{"formula": "Pt3SiTh", "sg": "I4mm, tetragonal", "xc": "DFT (r2SCAN)", "⟨V_Bader⟩(Th) [Å³]": 20.1, "⟨V_Bader⟩(Pt) [Å³]": 21.0, "⟨V_Bader⟩(Si) [Å³]": 8.8}
{"formula": "Rb5SbO5", "sg": "C2/c", "xc": "DFT (r2SCAN)", "⟨V_Bader⟩(Rb) [Å³]": 25.6, "⟨V_Bader⟩(Sb) [Å³]": 11.9, "⟨V_Bader⟩(O) [Å³]": 18.1}
{"formula": "As4Fe4HfZr2", "sg": "Pm, monoclinic", "xc": "DFT (r2SCAN)", "⟨V_Bader⟩(Hf) [Å³]": 14.1, "⟨V_Bader⟩(Zr) [Å³]": 14.2, "⟨V_Bader⟩(Fe) [Å³]": 13.3, "⟨V_Bader⟩(As) [Å³]": 22.2}
{"formula": "I8Li6Ti", "sg": "R-3m, rhombohedral", "xc": "r²SCAN+U+rVV10", "⟨V_Bader⟩(Li) [Å³]": 4.2, "⟨V_Bader⟩(Ti) [Å³]": 13.9, "⟨V_Bader⟩(I) [Å³]": 48.0}
{"formula": "Al2As2Ga2O9", "sg": "Pbam, orthorhombic", "xc": "DFT (r2SCAN)", "⟨V_Bader⟩(Ga) [Å³]": 8.5, "⟨V_Bader⟩(Al) [Å³]": 3.1, "⟨V_Bader⟩(As) [Å³]": 15.8, "⟨V_Bader⟩(O) [Å³]": 13.3}
{"formula": "Ba6Cl2EuF12", "sg": "P-6, hexagonal", "xc": "DFT (r2SCAN)", "⟨V_Bader⟩(Ba) [Å³]": 23.4, "⟨V_Bader⟩(Eu) [Å³]": 18.7, "⟨V_Bader⟩(Cl) [Å³]": 31.0, "⟨V_Bader⟩(F) [Å³]": 14.8}
{"formula": "AuCdEu", "sg": "Pnma, orthorhombic", "xc": "DFT (r2SCAN)", "⟨V_Bader⟩(Eu) [Å³]": 21.1, "⟨V_Bader⟩(Au) [Å³]": 29.9, "⟨V_Bader⟩(Cd) [Å³]": 23.4}
{"formula": "Ir9TiV2", "sg": "P4/mmm, tetragonal", "xc": "DFT (r2SCAN)", "⟨V_Bader⟩(Ti) [Å³]": 8.3, "⟨V_Bader⟩(V) [Å³]": 8.4, "⟨V_Bader⟩(Ir) [Å³]": 15.8}
{"formula": "GeHoRu", "sg": "Pnma, orthorhombic", "xc": "DFT (r2SCAN)", "⟨V_Bader⟩(Ho) [Å³]": 15.8, "⟨V_Bader⟩(Ru) [Å³]": 20.8, "⟨V_Bader⟩(Ge) [Å³]": 18.4}
{"formula": "BaAg2GaAl", "sg": "Imm2", "xc": "DFT (r2SCAN)", "⟨V_Bader⟩(Ba) [Å³]": 26.8, "⟨V_Bader⟩(Ag) [Å³]": 24.7, "⟨V_Bader⟩(Ga) [Å³]": 24.6, "⟨V_Bader⟩(Al) [Å³]": 17.2}
{"formula": "NbRu2Zr", "sg": "P4/mmm, tetragonal", "xc": "DFT (r2SCAN)", "⟨V_Bader⟩(Zr) [Å³]": 12.9, "⟨V_Bader⟩(Nb) [Å³]": 13.5, "⟨V_Bader⟩(Ru) [Å³]": 19.8}
{"formula": "Cl5NpRb", "sg": "C2/c, monoclinic", "xc": "r²SCAN+U", "⟨V_Bader⟩(Rb) [Å³]": 29.2, "⟨V_Bader⟩(Np) [Å³]": 18.6, "⟨V_Bader⟩(Cl) [Å³]": 35.7}
{"formula": "Ca2GaMoO6", "sg": "P2_1/c, monoclinic", "xc": "r²SCAN+U", "⟨V_Bader⟩(Ca) [Å³]": 11.3, "⟨V_Bader⟩(Ga) [Å³]": 6.8, "⟨V_Bader⟩(Mo) [Å³]": 9.2, "⟨V_Bader⟩(O) [Å³]": 12.5}
{"formula": "SrAu4Ga", "sg": "Cmcm", "xc": "DFT (r2SCAN)", "⟨V_Bader⟩(Sr) [Å³]": 17.3, "⟨V_Bader⟩(Au) [Å³]": 23.2, "⟨V_Bader⟩(Ga) [Å³]": 13.9}
{"formula": "BaIn6Ir4", "sg": "I-42m, tetragonal", "xc": "DFT (r2SCAN)", "⟨V_Bader⟩(Ba) [Å³]": 25.4, "⟨V_Bader⟩(Ir) [Å³]": 23.4, "⟨V_Bader⟩(In) [Å³]": 21.4}
{"formula": "Zn2Ga4Sn", "sg": "C2/m", "xc": "DFT (r2SCAN)", "⟨V_Bader⟩(Zn) [Å³]": 15.6, "⟨V_Bader⟩(Ga) [Å³]": 18.4, "⟨V_Bader⟩(Sn) [Å³]": 24.2}
{"formula": "LaPt9Sr2", "sg": "R-3m, rhombohedral", "xc": "DFT (r2SCAN)", "⟨V_Bader⟩(Sr) [Å³]": 16.4, "⟨V_Bader⟩(La) [Å³]": 20.3, "⟨V_Bader⟩(Pt) [Å³]": 19.8}
{"formula": "Ta2RuPd6", "sg": "C2/m", "xc": "DFT (r2SCAN)", "⟨V_Bader⟩(Ta) [Å³]": 12.9, "⟨V_Bader⟩(Ru) [Å³]": 15.5, "⟨V_Bader⟩(Pd) [Å³]": 15.9}
{"formula": "Ag4CaY3", "sg": "P4/mmm, tetragonal", "xc": "DFT (r2SCAN)", "⟨V_Bader⟩(Ca) [Å³]": 15.4, "⟨V_Bader⟩(Y) [Å³]": 17.2, "⟨V_Bader⟩(Ag) [Å³]": 31.6}
{"formula": "CeThTiN4", "sg": "Cmcm", "xc": "DFT (r2SCAN)", "⟨V_Bader⟩(Ce) [Å³]": 16.8, "⟨V_Bader⟩(Th) [Å³]": 18.2, "⟨V_Bader⟩(Ti) [Å³]": 6.9, "⟨V_Bader⟩(N) [Å³]": 13.2}
{"formula": "Ca2NiRh3Sb4", "sg": "P-4m2", "xc": "DFT (r2SCAN)", "⟨V_Bader⟩(Ca) [Å³]": 14.6, "⟨V_Bader⟩(Ni) [Å³]": 16.4, "⟨V_Bader⟩(Rh) [Å³]": 22.6, "⟨V_Bader⟩(Sb) [Å³]": 24.4}
{"formula": "Al2Co2Y", "sg": "I4/mmm, tetragonal", "xc": "DFT (r2SCAN)", "⟨V_Bader⟩(Y) [Å³]": 15.3, "⟨V_Bader⟩(Co) [Å³]": 23.1, "⟨V_Bader⟩(Al) [Å³]": 9.8}
{"formula": "YMg3Ga2", "sg": "Immm", "xc": "DFT (r2SCAN)", "⟨V_Bader⟩(Y) [Å³]": 18.2, "⟨V_Bader⟩(Mg) [Å³]": 8.8, "⟨V_Bader⟩(Ga) [Å³]": 42.5}
{"formula": "CuGaNiZn", "sg": "P4mm, tetragonal", "xc": "DFT (r2SCAN)", "⟨V_Bader⟩(Ni) [Å³]": 12.2, "⟨V_Bader⟩(Cu) [Å³]": 12.6, "⟨V_Bader⟩(Zn) [Å³]": 11.9, "⟨V_Bader⟩(Ga) [Å³]": 12.4}
{"formula": "Fe3MnZr4", "sg": "P4/mmm, tetragonal", "xc": "DFT (r2SCAN)", "⟨V_Bader⟩(Zr) [Å³]": 15.3, "⟨V_Bader⟩(Mn) [Å³]": 19.8, "⟨V_Bader⟩(Fe) [Å³]": 18.6}
{"formula": "Co2Ga7Zn3", "sg": "C2/c, monoclinic", "xc": "DFT (r2SCAN)", "⟨V_Bader⟩(Co) [Å³]": 12.9, "⟨V_Bader⟩(Zn) [Å³]": 15.4, "⟨V_Bader⟩(Ga) [Å³]": 16.9}
{"formula": "KAuGeS3", "sg": "P21/c", "xc": "r²SCAN+rVV10", "⟨V_Bader⟩(K) [Å³]": 21.2, "⟨V_Bader⟩(Au) [Å³]": 26.4, "⟨V_Bader⟩(Ge) [Å³]": 12.9, "⟨V_Bader⟩(S) [Å³]": 29.0}
{"formula": "La6O8Se", "sg": "R-3", "xc": "DFT (r2SCAN)", "⟨V_Bader⟩(La) [Å³]": 19.7, "⟨V_Bader⟩(O) [Å³]": 15.9, "⟨V_Bader⟩(Se) [Å³]": 29.0}
{"formula": "CrSb2Zr6", "sg": "P-62m, hexagonal", "xc": "DFT (r2SCAN)", "⟨V_Bader⟩(Zr) [Å³]": 18.5, "⟨V_Bader⟩(Cr) [Å³]": 23.5, "⟨V_Bader⟩(Sb) [Å³]": 31.4}
{"formula": "Hf5Sc5Sn6", "sg": "Amm2, orthorhombic", "xc": "DFT (r2SCAN)", "⟨V_Bader⟩(Sc) [Å³]": 12.2, "⟨V_Bader⟩(Hf) [Å³]": 20.5, "⟨V_Bader⟩(Sn) [Å³]": 32.0}
{"formula": "SnTiY", "sg": "P4/nmm, tetragonal", "xc": "DFT (r2SCAN)", "⟨V_Bader⟩(Y) [Å³]": 18.1, "⟨V_Bader⟩(Ti) [Å³]": 16.1, "⟨V_Bader⟩(Sn) [Å³]": 38.4}
{"formula": "rock-salt LuSe", "sg": "Fm-3m", "xc": "DFT (r2SCAN)", "⟨V_Bader⟩(Lu) [Å³]": 15.1, "⟨V_Bader⟩(Se) [Å³]": 28.9}